Relaxed structures from a DFT study of Rh(acac)(cod) adsorbed on Rh(211) precovered with 4.5 Si per nm²

They can include metastable forms and reference structures, such as a clean host or a free molecule. Learned potentials proposed many of the starting structures, and made any amorphous part.

A slab (Rh120Si8), relaxed in rev-vdW-DF2 with the first 60 atoms held:
128
Lattice="13.4753 0 0 -2.6951 13.2031 0 0 0 25" pbc="T T F"
Rh 6.738 0 6
Rh -0.27 1.32 6
Rh 6.199 2.641 6
Rh -0.808 3.961 6
Rh 5.66 5.281 6
Rh -1.347 6.601 6
Rh 5.121 7.922 6
Rh -1.887 9.242 6
Rh 4.582 10.562 6
Rh -2.426 11.883 6
Rh 2.156 0.44 6.778
Rh 8.624 1.76 6.778
Rh 1.617 3.081 6.778
Rh 8.085 4.401 6.778
Rh 1.078 5.721 6.778
Rh 7.546 7.042 6.778
Rh 0.539 8.362 6.778
Rh 7.007 9.682 6.778
Rh 0 11.002 6.778
Rh 6.468 12.323 6.778
Rh 11.05 0.88 7.556
Rh 4.043 2.2 7.556
Rh 10.511 3.521 7.556
Rh 3.504 4.841 7.556
Rh 9.972 6.161 7.556
Rh 2.965 7.482 7.556
Rh 9.433 8.802 7.556
Rh 2.426 10.122 7.556
Rh 8.894 11.443 7.556
Rh 1.887 12.763 7.556
Rh 0 0 8.334
Rh 6.468 1.32 8.334
Rh -0.539 2.641 8.334
Rh 5.929 3.961 8.334
Rh -1.078 5.281 8.334
Rh 5.39 6.601 8.334
Rh -1.617 7.922 8.334
Rh 4.851 9.242 8.334
Rh -2.156 10.562 8.334
Rh 4.312 11.883 8.334
Rh 8.894 0.44 9.112
Rh 1.887 1.76 9.112
Rh 8.355 3.081 9.112
Rh 1.347 4.401 9.112
Rh 7.816 5.721 9.112
Rh 0.808 7.042 9.112
Rh 7.277 8.362 9.112
Rh 0.27 9.682 9.112
Rh 6.738 11.002 9.112
Rh -0.269 12.323 9.112
Rh 4.312 0.88 9.89
Rh 10.78 2.2 9.89
Rh 3.773 3.521 9.89
Rh 10.241 4.841 9.89
Rh 3.234 6.161 9.89
Rh 9.702 7.482 9.89
Rh 2.695 8.802 9.89
Rh 9.163 10.122 9.89
Rh 2.156 11.443 9.89
Rh 8.624 12.763 9.89
Rh 13.184 1.332 10.602
Rh 6.189 2.624 10.6
Rh 12.646 3.96 10.584
Rh 5.641 5.277 10.588
Rh 12.119 6.586 10.603
Rh 5.105 7.924 10.591
Rh 11.576 9.235 10.588
Rh 4.566 10.574 10.603
Rh 11.034 11.882 10.588
Rh 4.022 13.198 10.582
Rh 2.127 0.434 11.447
Rh 8.592 1.758 11.434
Rh 1.592 3.074 11.436
Rh 8.057 4.396 11.448
Rh 1.052 5.72 11.44
Rh 6.442 12.312 11.437
Rh 7.52 7.039 11.455
Rh 0.514 8.356 11.455
Rh 6.984 9.677 11.456
Rh -0.032 10.996 11.452
Rh 11.043 0.874 12.191
Rh 4.015 2.196 12.202
Rh 10.485 3.523 12.194
Rh 3.497 4.843 12.203
Rh 9.942 6.159 12.201
Rh 2.934 7.483 12.217
Rh 9.407 8.793 12.214
Rh 2.397 10.11 12.202
Rh 8.867 11.433 12.218
Rh 1.863 12.754 12.196
Rh 0.004 0.019 12.928
Rh 6.465 1.272 12.944
Rh -0.537 2.686 12.95
Rh 5.937 3.95 12.929
Rh 5.407 6.606 12.927
Rh -1.603 7.906 12.94
Rh 4.86 9.263 12.942
Rh 11.319 10.555 12.923
Rh -1.064 5.239 12.957
Rh 4.304 11.926 12.954
Rh 8.928 0.446 13.739
Rh 1.383 4.408 13.736
Rh 1.824 1.77 13.882
Rh 8.263 3.034 13.876
Rh 7.77 5.702 13.887
Rh 0.755 7 13.872
Rh 7.226 8.359 13.88
Rh 0.219 9.661 13.887
Rh 6.672 11.016 13.872
Rh -0.355 12.308 13.88
Rh 4.286 0.857 14.469
Rh 10.772 2.217 14.461
Rh 3.857 3.52 14.547
Rh 10.222 4.812 14.47
Rh 9.775 7.473 14.548
Rh 2.762 8.834 14.547
Rh 2.127 11.453 14.47
Rh 8.706 12.8 14.549
Rh 3.332 6.181 14.552
Rh 9.239 10.134 14.554
Si 13.035 1.433 14.923
Si 6.065 2.463 14.919
Si 5.571 5.232 14.94
Si 11.996 6.426 14.924
Si 5.018 7.932 14.939
Si 11.485 9.192 14.938
Si 4.393 10.672 14.924
Si 10.932 11.885 14.936

A slab (Rh120Si8), relaxed in rev-vdW-DF2 with the first 60 atoms held:
128
Lattice="13.4753 0 0 -2.6951 13.2031 0 0 0 25" pbc="T T F"
Rh 6.738 0 6
Rh -0.27 1.32 6
Rh 6.199 2.641 6
Rh -0.808 3.961 6
Rh 5.66 5.281 6
Rh -1.347 6.601 6
Rh 5.121 7.922 6
Rh -1.887 9.242 6
Rh 4.582 10.562 6
Rh -2.426 11.883 6
Rh 2.156 0.44 6.778
Rh 8.624 1.76 6.778
Rh 1.617 3.081 6.778
Rh 8.085 4.401 6.778
Rh 1.078 5.721 6.778
Rh 7.546 7.042 6.778
Rh 0.539 8.362 6.778
Rh 7.007 9.682 6.778
Rh 0 11.002 6.778
Rh 6.468 12.323 6.778
Rh 11.05 0.88 7.556
Rh 4.043 2.2 7.556
Rh 10.511 3.521 7.556
Rh 3.504 4.841 7.556
Rh 9.972 6.161 7.556
Rh 2.965 7.482 7.556
Rh 9.433 8.802 7.556
Rh 2.426 10.122 7.556
Rh 8.894 11.443 7.556
Rh 1.887 12.763 7.556
Rh 0 0 8.334
Rh 6.468 1.32 8.334
Rh -0.539 2.641 8.334
Rh 5.929 3.961 8.334
Rh -1.078 5.281 8.334
Rh 5.39 6.601 8.334
Rh -1.617 7.922 8.334
Rh 4.851 9.242 8.334
Rh -2.156 10.562 8.334
Rh 4.312 11.883 8.334
Rh 8.894 0.44 9.112
Rh 1.887 1.76 9.112
Rh 8.355 3.081 9.112
Rh 1.347 4.401 9.112
Rh 7.816 5.721 9.112
Rh 0.808 7.042 9.112
Rh 7.277 8.362 9.112
Rh 0.27 9.682 9.112
Rh 6.738 11.002 9.112
Rh -0.269 12.323 9.112
Rh 4.312 0.88 9.89
Rh 10.78 2.2 9.89
Rh 3.773 3.521 9.89
Rh 10.241 4.841 9.89
Rh 3.234 6.161 9.89
Rh 9.702 7.482 9.89
Rh 2.695 8.802 9.89
Rh 9.163 10.122 9.89
Rh 2.156 11.443 9.89
Rh 8.624 12.763 9.89
Rh 13.191 1.32 10.59
Rh 6.184 2.639 10.588
Rh 12.651 3.971 10.602
Rh 5.644 5.292 10.599
Rh 12.106 6.597 10.58
Rh 5.095 7.919 10.582
Rh 11.573 9.228 10.602
Rh 4.572 10.55 10.603
Rh 11.037 11.88 10.59
Rh 4.03 13.198 10.589
Rh 8.055 4.394 11.45
Rh 1.049 5.71 11.428
Rh 7.517 7.033 11.433
Rh 0.508 8.362 11.428
Rh 6.98 9.682 11.436
Rh 2.132 0.436 11.458
Rh 8.597 1.753 11.457
Rh 1.591 3.073 11.455
Rh -0.023 11.001 11.451
Rh 6.446 12.32 11.457
Rh 11.023 0.874 12.214
Rh 4.016 2.192 12.215
Rh 10.484 3.507 12.202
Rh 3.476 4.826 12.203
Rh 9.949 6.151 12.193
Rh 2.957 7.483 12.19
Rh 9.425 8.81 12.191
Rh 2.395 10.129 12.202
Rh 8.867 11.444 12.217
Rh 1.861 12.756 12.214
Rh 0.014 0.004 12.933
Rh 6.478 1.321 12.931
Rh -0.532 2.66 12.941
Rh 5.926 3.97 12.932
Rh 12.38 5.317 12.947
Rh 5.377 6.642 12.941
Rh -1.608 7.88 12.945
Rh -2.131 10.551 12.936
Rh 4.33 11.869 12.943
Rh 4.871 9.201 12.952
Rh 0.805 7.039 13.718
Rh 7.316 8.368 13.74
Rh 8.848 0.422 13.879
Rh 1.837 1.756 13.88
Rh 8.301 3.075 13.887
Rh 1.28 4.412 13.883
Rh 7.715 5.724 13.877
Rh 0.221 9.643 13.882
Rh 6.687 10.963 13.872
Rh -0.315 12.306 13.881
Rh 10.845 2.231 14.548
Rh 3.837 3.551 14.549
Rh 10.21 4.854 14.47
Rh 3.22 6.178 14.469
Rh 9.701 7.461 14.461
Rh 2.696 8.781 14.469
Rh 9.259 10.122 14.547
Rh 2.233 11.436 14.547
Rh 4.391 0.893 14.553
Rh 8.706 12.779 14.553
Si 13.093 1.327 14.941
Si 6.084 2.647 14.938
Si 12.476 4.071 14.921
Si 5.474 5.388 14.919
Si 11.477 9.072 14.923
Si 4.467 10.394 14.923
Si 10.961 11.837 14.939
Si 3.943 13.154 14.941

A slab (Rh120Si8), relaxed in rev-vdW-DF2 with the first 60 atoms held:
128
Lattice="13.4753 0 0 -2.6951 13.2031 0 0 0 25" pbc="T T F"
Rh 6.738 0 6
Rh -0.27 1.32 6
Rh 6.199 2.641 6
Rh -0.808 3.961 6
Rh 5.66 5.281 6
Rh -1.347 6.601 6
Rh 5.121 7.922 6
Rh -1.887 9.242 6
Rh 4.582 10.562 6
Rh -2.426 11.883 6
Rh 2.156 0.44 6.778
Rh 8.624 1.76 6.778
Rh 1.617 3.081 6.778
Rh 8.085 4.401 6.778
Rh 1.078 5.721 6.778
Rh 7.546 7.042 6.778
Rh 0.539 8.362 6.778
Rh 7.007 9.682 6.778
Rh 0 11.002 6.778
Rh 6.468 12.323 6.778
Rh 11.05 0.88 7.556
Rh 4.043 2.2 7.556
Rh 10.511 3.521 7.556
Rh 3.504 4.841 7.556
Rh 9.972 6.161 7.556
Rh 2.965 7.482 7.556
Rh 9.433 8.802 7.556
Rh 2.426 10.122 7.556
Rh 8.894 11.443 7.556
Rh 1.887 12.763 7.556
Rh 0 0 8.334
Rh 6.468 1.32 8.334
Rh -0.539 2.641 8.334
Rh 5.929 3.961 8.334
Rh -1.078 5.281 8.334
Rh 5.39 6.601 8.334
Rh -1.617 7.922 8.334
Rh 4.851 9.242 8.334
Rh -2.156 10.562 8.334
Rh 4.312 11.883 8.334
Rh 8.894 0.44 9.112
Rh 1.887 1.76 9.112
Rh 8.355 3.081 9.112
Rh 1.347 4.401 9.112
Rh 7.816 5.721 9.112
Rh 0.808 7.042 9.112
Rh 7.277 8.362 9.112
Rh 0.27 9.682 9.112
Rh 6.738 11.002 9.112
Rh -0.269 12.323 9.112
Rh 4.312 0.88 9.89
Rh 10.78 2.2 9.89
Rh 3.773 3.521 9.89
Rh 10.241 4.841 9.89
Rh 3.234 6.161 9.89
Rh 9.702 7.482 9.89
Rh 2.695 8.802 9.89
Rh 9.163 10.122 9.89
Rh 2.156 11.443 9.89
Rh 8.624 12.763 9.89
Rh 6.717 0.001 10.593
Rh 13.185 1.317 10.58
Rh 6.189 2.64 10.627
Rh 12.65 3.959 10.581
Rh 5.641 5.274 10.593
Rh 12.107 6.599 10.581
Rh 5.112 7.91 10.609
Rh 11.572 9.239 10.582
Rh 4.568 10.572 10.609
Rh 11.033 11.878 10.581
Rh 2.129 0.433 11.445
Rh 8.593 1.757 11.438
Rh 1.59 3.077 11.445
Rh 8.056 4.393 11.437
Rh 1.054 5.717 11.447
Rh 7.513 7.039 11.44
Rh 0.516 8.358 11.449
Rh -0.027 10.998 11.448
Rh 6.437 12.314 11.439
Rh 6.978 9.676 11.457
Rh 11.033 0.876 12.198
Rh 4.025 2.197 12.195
Rh 10.474 3.516 12.215
Rh 3.49 4.838 12.197
Rh 9.955 6.16 12.198
Rh 2.944 7.483 12.201
Rh 9.393 8.797 12.213
Rh 2.407 10.113 12.202
Rh 8.856 11.43 12.213
Rh 1.871 12.76 12.197
Rh 0.003 0.002 12.91
Rh -0.533 2.637 12.908
Rh -1.071 5.287 12.911
Rh -1.601 7.925 12.917
Rh 11.319 10.557 12.914
Rh 6.479 1.288 12.991
Rh 5.927 3.994 12.99
Rh 5.399 6.558 12.967
Rh 4.862 9.244 12.963
Rh 4.304 11.925 12.966
Rh 8.92 0.451 13.735
Rh 7.846 5.721 13.736
Rh 8.288 3.066 13.848
Rh 1.836 1.747 13.888
Rh 1.267 4.383 13.879
Rh 0.764 7.03 13.884
Rh 7.218 8.329 13.87
Rh 0.22 9.671 13.886
Rh 6.671 11.007 13.871
Rh -0.351 12.303 13.878
Rh 4.285 0.869 14.471
Rh 10.862 2.214 14.544
Rh 3.745 3.516 14.471
Rh 10.322 4.86 14.544
Rh 3.22 6.14 14.474
Rh 9.787 7.497 14.545
Rh 2.76 8.813 14.546
Rh 9.226 10.132 14.545
Rh 2.134 11.453 14.473
Rh 8.702 12.779 14.546
Si 13.108 1.3 14.939
Si 5.987 2.597 14.895
Si 12.561 3.939 14.936
Si 12.033 6.581 14.942
Si 4.982 7.78 14.92
Si 11.487 9.224 14.938
Si 4.399 10.639 14.92
Si 10.935 11.855 14.938

A slab (Rh120Si8), relaxed in rev-vdW-DF2 with the first 60 atoms held:
128
Lattice="13.4753 0 0 -2.6951 13.2031 0 0 0 25" pbc="T T F"
Rh 6.738 0 6
Rh -0.27 1.32 6
Rh 6.199 2.641 6
Rh -0.808 3.961 6
Rh 5.66 5.281 6
Rh -1.347 6.601 6
Rh 5.121 7.922 6
Rh -1.887 9.242 6
Rh 4.582 10.562 6
Rh -2.426 11.883 6
Rh 2.156 0.44 6.778
Rh 8.624 1.76 6.778
Rh 1.617 3.081 6.778
Rh 8.085 4.401 6.778
Rh 1.078 5.721 6.778
Rh 7.546 7.042 6.778
Rh 0.539 8.362 6.778
Rh 7.007 9.682 6.778
Rh 0 11.002 6.778
Rh 6.468 12.323 6.778
Rh 11.05 0.88 7.556
Rh 4.043 2.2 7.556
Rh 10.511 3.521 7.556
Rh 3.504 4.841 7.556
Rh 9.972 6.161 7.556
Rh 2.965 7.482 7.556
Rh 9.433 8.802 7.556
Rh 2.426 10.122 7.556
Rh 8.894 11.443 7.556
Rh 1.887 12.763 7.556
Rh 0 0 8.334
Rh 6.468 1.32 8.334
Rh -0.539 2.641 8.334
Rh 5.929 3.961 8.334
Rh -1.078 5.281 8.334
Rh 5.39 6.601 8.334
Rh -1.617 7.922 8.334
Rh 4.851 9.242 8.334
Rh -2.156 10.562 8.334
Rh 4.312 11.883 8.334
Rh 8.894 0.44 9.112
Rh 1.887 1.76 9.112
Rh 8.355 3.081 9.112
Rh 1.347 4.401 9.112
Rh 7.816 5.721 9.112
Rh 0.808 7.042 9.112
Rh 7.277 8.362 9.112
Rh 0.27 9.682 9.112
Rh 6.738 11.002 9.112
Rh -0.269 12.323 9.112
Rh 4.312 0.88 9.89
Rh 10.78 2.2 9.89
Rh 3.773 3.521 9.89
Rh 10.241 4.841 9.89
Rh 3.234 6.161 9.89
Rh 9.702 7.482 9.89
Rh 2.695 8.802 9.89
Rh 9.163 10.122 9.89
Rh 2.156 11.443 9.89
Rh 8.624 12.763 9.89
Rh 13.187 1.321 10.632
Rh 6.193 2.627 10.604
Rh 12.649 3.956 10.599
Rh 5.641 5.274 10.59
Rh 12.118 6.585 10.613
Rh 5.106 7.922 10.588
Rh 11.573 9.249 10.606
Rh 4.565 10.573 10.598
Rh 11.028 11.882 10.588
Rh 4.015 13.199 10.583
Rh 2.124 0.44 11.427
Rh 8.602 1.762 11.441
Rh 1.597 3.076 11.432
Rh 1.054 5.721 11.438
Rh 6.981 9.677 11.448
Rh -0.033 10.991 11.428
Rh 6.438 12.314 11.429
Rh 8.068 4.396 11.464
Rh 7.519 7.036 11.454
Rh 0.51 8.354 11.453
Rh 11.038 0.887 12.18
Rh 4.014 2.203 12.205
Rh 10.5 3.525 12.214
Rh 3.494 4.841 12.202
Rh 9.938 6.155 12.199
Rh 2.933 7.48 12.216
Rh 9.412 8.787 12.202
Rh 2.395 10.106 12.202
Rh 8.876 11.437 12.193
Rh 1.874 12.758 12.189
Rh 6.481 1.269 12.95
Rh 5.941 3.957 12.938
Rh 5.404 6.61 12.927
Rh 4.85 9.255 12.93
Rh 4.298 11.919 12.941
Rh -0.525 2.681 12.986
Rh -1.054 5.238 12.973
Rh -1.608 7.923 12.955
Rh 11.302 10.598 12.955
Rh -2.688 13.174 12.973
Rh 8.933 0.419 13.734
Rh 1.386 4.405 13.739
Rh -0.28 12.321 13.716
Rh 1.832 1.747 13.865
Rh 7.762 5.728 13.88
Rh 0.761 7.015 13.871
Rh 7.228 8.364 13.887
Rh 0.205 9.687 13.877
Rh 6.644 11.003 13.876
Rh 8.225 3.021 13.959
Rh 4.293 0.848 14.471
Rh 10.832 2.152 14.529
Rh 10.265 4.891 14.536
Rh 3.323 6.183 14.549
Rh 9.767 7.516 14.546
Rh 2.761 8.835 14.547
Rh 9.138 10.139 14.47
Rh 2.137 11.456 14.469
Rh 8.63 12.736 14.463
Rh 3.85 3.526 14.554
Si 13.071 1.267 14.906
Si 6.016 2.46 14.912
Si 5.558 5.248 14.941
Si 12.036 6.502 14.928
Si 5.014 7.936 14.936
Si 11.408 9.325 14.917
Si 4.395 10.669 14.92
Si 9.418 3.289 15.95

A slab (C13H19O2Rh121Si8), relaxed in rev-vdW-DF2 with the first 60 atoms held:
163
Lattice="13.4753 0 0 -2.6951 13.2031 0 0 0 27.5" pbc="T T F"
Rh 6.738 0 6
Rh -0.27 1.32 6
Rh 6.199 2.641 6
Rh -0.808 3.961 6
Rh 5.66 5.281 6
Rh -1.347 6.601 6
Rh 5.121 7.922 6
Rh -1.887 9.242 6
Rh 4.582 10.562 6
Rh -2.426 11.883 6
Rh 2.156 0.44 6.778
Rh 8.624 1.76 6.778
Rh 1.617 3.081 6.778
Rh 8.085 4.401 6.778
Rh 1.078 5.721 6.778
Rh 7.546 7.042 6.778
Rh 0.539 8.362 6.778
Rh 7.007 9.682 6.778
Rh 0 11.002 6.778
Rh 6.468 12.323 6.778
Rh 11.05 0.88 7.556
Rh 4.043 2.2 7.556
Rh 10.511 3.521 7.556
Rh 3.504 4.841 7.556
Rh 9.972 6.161 7.556
Rh 2.965 7.482 7.556
Rh 9.433 8.802 7.556
Rh 2.426 10.122 7.556
Rh 8.894 11.443 7.556
Rh 1.887 12.763 7.556
Rh 0 0 8.334
Rh 6.468 1.32 8.334
Rh -0.539 2.641 8.334
Rh 5.929 3.961 8.334
Rh -1.078 5.281 8.334
Rh 5.39 6.601 8.334
Rh -1.617 7.922 8.334
Rh 4.851 9.242 8.334
Rh -2.156 10.562 8.334
Rh 4.312 11.883 8.334
Rh 8.894 0.44 9.112
Rh 1.887 1.76 9.112
Rh 8.355 3.081 9.112
Rh 1.347 4.401 9.112
Rh 7.816 5.721 9.112
Rh 0.808 7.042 9.112
Rh 7.277 8.362 9.112
Rh 0.27 9.682 9.112
Rh 6.738 11.002 9.112
Rh -0.269 12.323 9.112
Rh 4.312 0.88 9.89
Rh 10.78 2.2 9.89
Rh 3.773 3.521 9.89
Rh 10.241 4.841 9.89
Rh 3.234 6.161 9.89
Rh 9.702 7.482 9.89
Rh 2.695 8.802 9.89
Rh 9.163 10.122 9.89
Rh 2.156 11.443 9.89
Rh 8.624 12.763 9.89
Rh 13.186 1.336 10.598
Rh 6.188 2.623 10.593
Rh 12.644 3.973 10.592
Rh 5.645 5.276 10.582
Rh 12.12 6.597 10.626
Rh 5.114 7.925 10.589
Rh 11.58 9.226 10.615
Rh 4.572 10.571 10.597
Rh 11.036 11.87 10.597
Rh 4.023 13.197 10.573
Rh 2.124 0.43 11.442
Rh 8.588 1.757 11.432
Rh 1.589 3.078 11.428
Rh 6.442 12.312 11.431
Rh 8.058 4.393 11.452
Rh 1.055 5.747 11.475
Rh 7.528 7.037 11.457
Rh 0.52 8.358 11.476
Rh 6.995 9.678 11.458
Rh -0.028 10.981 11.475
Rh 11.042 0.874 12.183
Rh 4.004 2.194 12.192
Rh 10.493 3.512 12.175
Rh 3.497 4.843 12.193
Rh 9.952 6.152 12.194
Rh 2.95 7.487 12.211
Rh 9.413 8.794 12.211
Rh 2.41 10.11 12.194
Rh 8.871 11.443 12.2
Rh 1.856 12.749 12.188
Rh 0.002 0.024 12.925
Rh 6.448 1.263 12.927
Rh -0.536 2.677 12.947
Rh 5.92 3.934 12.909
Rh 5.404 6.603 12.908
Rh 4.851 9.265 12.927
Rh 4.301 11.927 12.93
Rh -1.032 5.225 12.994
Rh -1.562 7.895 13.04
Rh -2.133 10.561 12.975
Rh 8.91 0.447 13.729
Rh 1.398 4.381 13.729
Rh 1.821 1.765 13.892
Rh 8.215 2.998 13.896
Rh 7.714 5.679 13.895
Rh 7.196 8.357 13.888
Rh 6.648 11.026 13.875
Rh -0.345 12.321 13.872
Rh 0.832 6.971 14.037
Rh 0.287 9.703 13.983
Rh 10.103 4.75 14.434
Rh 4.287 0.863 14.463
Rh 10.757 2.216 14.452
Rh 3.859 3.502 14.54
Rh 9.127 10.158 14.539
Rh 2.186 11.498 14.472
Rh 8.673 12.812 14.537
Rh 3.396 6.164 14.551
Rh 9.649 7.43 14.561
Rh 2.872 8.848 14.618
Si 13.02 1.44 14.927
Si 6.06 2.446 14.924
Si 5.583 5.193 14.944
Si 11.744 6.322 14.867
Si 5.072 7.916 14.938
Si 11.202 9.168 14.864
Si 4.443 10.708 14.924
Si 10.877 11.929 14.922
C 0.491 6.841 16.117
C 0.866 8.24 16.055
C 0.041 9.451 16.067
O -1.387 9.261 16.331
O -0.902 6.516 16.365
H 1.88 8.422 16.479
H 1.14 4.854 16.658
H 2.407 6.105 16.823
H -0.048 11.484 16.799
C 1.328 5.899 16.946
H 8.256 6.215 16.882
H 1.585 10.758 16.861
C 0.508 10.557 16.992
H 9.233 9.475 17.226
H 10.343 5.202 17.343
Rh 11.199 7.707 17.505
H 7.379 8.167 17.773
C 8.565 6.364 17.932
H 1.07 6.022 18.015
C 10.031 6.017 18.014
C 9.42 8.756 18.037
H 0.339 10.252 18.044
C 8.26 7.822 18.338
H 7.966 5.651 18.53
H 10.997 10.015 18.743
C 10.467 9.072 18.931
C 10.889 6.335 19.089
H 11.824 5.763 19.161
H 7.998 7.89 19.406
C 10.631 8.518 20.328
C 10.415 6.995 20.375
H 9.355 6.756 20.543
H 11.654 8.751 20.663
H 9.951 9.037 21.031
H 10.966 6.571 21.227

A slab (C13H19O2Rh121Si8), relaxed in rev-vdW-DF2 with the first 60 atoms held:
163
Lattice="13.4753 0 0 -2.6951 13.2031 0 0 0 27.5" pbc="T T F"
Rh 6.738 0 6
Rh -0.27 1.32 6
Rh 6.199 2.641 6
Rh -0.808 3.961 6
Rh 5.66 5.281 6
Rh -1.347 6.601 6
Rh 5.121 7.922 6
Rh -1.887 9.242 6
Rh 4.582 10.562 6
Rh -2.426 11.883 6
Rh 2.156 0.44 6.778
Rh 8.624 1.76 6.778
Rh 1.617 3.081 6.778
Rh 8.085 4.401 6.778
Rh 1.078 5.721 6.778
Rh 7.546 7.042 6.778
Rh 0.539 8.362 6.778
Rh 7.007 9.682 6.778
Rh 0 11.002 6.778
Rh 6.468 12.323 6.778
Rh 11.05 0.88 7.556
Rh 4.043 2.2 7.556
Rh 10.511 3.521 7.556
Rh 3.504 4.841 7.556
Rh 9.972 6.161 7.556
Rh 2.965 7.482 7.556
Rh 9.433 8.802 7.556
Rh 2.426 10.122 7.556
Rh 8.894 11.443 7.556
Rh 1.887 12.763 7.556
Rh 0 0 8.334
Rh 6.468 1.32 8.334
Rh -0.539 2.641 8.334
Rh 5.929 3.961 8.334
Rh -1.078 5.281 8.334
Rh 5.39 6.601 8.334
Rh -1.617 7.922 8.334
Rh 4.851 9.242 8.334
Rh -2.156 10.562 8.334
Rh 4.312 11.883 8.334
Rh 8.894 0.44 9.112
Rh 1.887 1.76 9.112
Rh 8.355 3.081 9.112
Rh 1.347 4.401 9.112
Rh 7.816 5.721 9.112
Rh 0.808 7.042 9.112
Rh 7.277 8.362 9.112
Rh 0.27 9.682 9.112
Rh 6.738 11.002 9.112
Rh -0.269 12.323 9.112
Rh 4.312 0.88 9.89
Rh 10.78 2.2 9.89
Rh 3.773 3.521 9.89
Rh 10.241 4.841 9.89
Rh 3.234 6.161 9.89
Rh 9.702 7.482 9.89
Rh 2.695 8.802 9.89
Rh 9.163 10.122 9.89
Rh 2.156 11.443 9.89
Rh 8.624 12.763 9.89
Rh 13.186 1.336 10.598
Rh 6.188 2.623 10.593
Rh 12.644 3.973 10.592
Rh 5.645 5.276 10.582
Rh 12.12 6.597 10.627
Rh 5.114 7.925 10.589
Rh 11.58 9.226 10.615
Rh 4.572 10.571 10.597
Rh 11.036 11.87 10.597
Rh 4.023 13.197 10.573
Rh 2.124 0.43 11.442
Rh 8.588 1.757 11.432
Rh 1.589 3.078 11.428
Rh 6.442 12.313 11.431
Rh 8.058 4.393 11.452
Rh 1.055 5.747 11.475
Rh 7.527 7.037 11.457
Rh 0.52 8.358 11.476
Rh 6.995 9.679 11.457
Rh -0.028 10.981 11.475
Rh 11.042 0.874 12.183
Rh 4.004 2.194 12.192
Rh 10.493 3.513 12.175
Rh 3.497 4.844 12.193
Rh 9.951 6.153 12.194
Rh 2.95 7.487 12.211
Rh 9.414 8.795 12.211
Rh 2.411 10.111 12.194
Rh 8.871 11.443 12.2
Rh 1.856 12.749 12.188
Rh 0.002 0.024 12.925
Rh 6.448 1.264 12.927
Rh -0.536 2.677 12.947
Rh 5.92 3.934 12.909
Rh 5.404 6.603 12.908
Rh 4.851 9.266 12.927
Rh 4.301 11.927 12.93
Rh -1.032 5.225 12.995
Rh -1.562 7.895 13.041
Rh -2.133 10.562 12.975
Rh 8.91 0.447 13.729
Rh 1.398 4.381 13.729
Rh 1.821 1.766 13.892
Rh 8.215 2.998 13.895
Rh 7.714 5.68 13.895
Rh 7.196 8.357 13.888
Rh 6.649 11.026 13.875
Rh -0.345 12.321 13.872
Rh 0.832 6.971 14.036
Rh 0.288 9.703 13.982
Rh 10.102 4.751 14.434
Rh 4.287 0.863 14.463
Rh 10.758 2.216 14.452
Rh 3.859 3.502 14.54
Rh 9.127 10.159 14.539
Rh 2.187 11.499 14.472
Rh 8.673 12.813 14.537
Rh 3.396 6.164 14.552
Rh 9.647 7.432 14.56
Rh 2.874 8.849 14.618
Si 13.02 1.44 14.927
Si 6.06 2.446 14.924
Si 5.583 5.193 14.944
Si 11.742 6.323 14.868
Si 5.072 7.916 14.939
Si 11.202 9.168 14.865
Si 4.444 10.708 14.923
Si 10.877 11.93 14.922
C 0.489 6.842 16.116
C 0.867 8.241 16.054
C 0.044 9.454 16.066
O -1.383 9.267 16.33
O -0.905 6.522 16.365
H 1.881 8.421 16.478
H 1.134 4.853 16.652
H 2.403 6.103 16.821
H -0.04 11.487 16.799
C 1.324 5.897 16.943
H 8.23 6.306 16.89
H 1.592 10.758 16.858
C 0.514 10.559 16.991
H 10.294 5.239 17.332
H 9.284 9.538 17.26
Rh 11.207 7.723 17.512
H 7.402 8.268 17.806
C 8.547 6.438 17.94
H 1.065 6.018 18.013
C 10.005 6.054 18.012
H 0.347 10.253 18.042
C 9.458 8.807 18.062
C 8.278 7.897 18.361
H 7.933 5.733 18.535
H 11.066 10.023 18.773
C 10.516 9.09 18.954
H 11.797 5.749 19.146
C 10.876 6.342 19.086
H 8.024 7.961 19.431
C 10.676 8.519 20.345
C 10.424 7.002 20.379
H 9.359 6.787 20.55
H -1.769 8.724 20.676
H 10.013 9.047 21.057
H 10.968 6.556 21.225
